| Crystal | Space group | Theory | Remark | Result |
|---|---|---|---|---|
| Ba2PtZn | Amm2 | r2SCAN | - | volume-specific absorption cross-section σ_abs/V of a small sphere in H₂O (400–700 nm) 26 μm²/μm³; volume-specific absorption cross-section σ_abs/V of a small sphere in H₂O (700–1350 nm) 8.0 μm²/μm³ |
| rhombohedral Cu₂ZnSi | R-3m, No. 166 | r2SCAN | - | average QTAIM atomic volume of Cu 12.0 Å3; average QTAIM atomic volume of Zn 12.8 Å3; average QTAIM atomic volume of Si 12.8 Å3 |
| orthorhombic ZnCrRhO₄ | Imma, No. 74 | r2SCAN+U | - | bulk modulus 200 GPa |
| tetragonal VSn | I4/mmm, No. 139 | r2SCAN | metallic, and in good metals electrons carry most of the heat | electronic thermal conductivity from the Wiedemann–Franz law at 300 K 13 W/(m K); ratio of bulk modulus to shear modulus 1.46; v_l 4.82 km s⁻¹; shear sound velocity 2.88 km s⁻¹; average sound velocity 3.19 km s⁻¹; Debye characteristic temperature 352 K; minimum lattice thermal conductivity 0.81 W/(m K) |
| Li4Ni3Fe3Sn2O16 | Cm | r2SCAN+U | - | onset of opposite-spin states below the top of the valence band 0.57 eV; absolute difference between majority- and minority-spin CBM energies 0.07 eV |
| monoclinic La₃Rh₄Si₂ | C2/m, No. 12 | r2SCAN | - | average net Bader charge per La atom 1.48 e; average net Bader charge per Rh atom -1.23 e; average net Bader charge per Si atom 0.25 e |
| hexagonal Y₆MnSn₂ | P-62m, No. 189 | r2SCAN | - | elastic modulus c11 110 GPa; elastic modulus c12 27.8 GPa; elastic modulus c13 42.4 GPa; elastic modulus c33 70.1 GPa; elastic modulus c44 45.2 GPa |
| monoclinic Pb₂TiO(AsO₄)₂ | P2₁/c, No. 14 | r2SCAN | - | occupation n_6s per Pb atom 1.9; centre of gravity of the occupied Pb 6s states with respect to the top of the valence band -4.99 eV; occupation n_6p per Pb atom 0.8; centre of gravity of the occupied Pb 6p states with respect to the top of the valence band -3.29 eV; occupation n_3d per Ti atom 1.9; centre of gravity of the occupied Ti 3d states with respect to the top of the valence band -3.35 eV |
| orthorhombic BaAg₃ | Pnma, No. 62 | r2SCAN | - | maximum ρλ over the transport axes 31.4 ×10⁻¹⁶ Ω m² |
| orthorhombic Ti₃Fe₄Ge₂Si₂ | Immm, No. 71 | r2SCAN | - | occupation n_3d per Ti atom 3.0; occupied Ti 3d band center relative to the Fermi level -1.98 eV; occupation n_3d per Fe atom 6.9; occupied Fe 3d band center relative to the Fermi level -2.65 eV; occupation n_4s per Ge atom 1.4; occupied Ge 4s band center relative to the Fermi level -9.34 eV |
| trigonal PdO₂ | P-3m1, No. 164 | r2SCAN+rVV10 | - | dE_g/dP -23.2 meV/GPa; calculated change in band gap per unit volumetric strain 1.16 eV; calculated volume deformation potential of the minimum direct band gap 1.18 eV; bulk modulus of elasticity 50.1 GPa |
| MnCrCl6 | C2 | r2SCAN+U+rVV10 | - | T_N 23 K; magnetic transition temperature from mean-field theory (MFT) 92 K; T_CW 64 K; spin-wave bandwidth 26 meV; spin-wave velocity v_sw (maximum) 1.6 km s⁻¹; lowest spin-wave speed c_min 0.49 km s⁻¹ |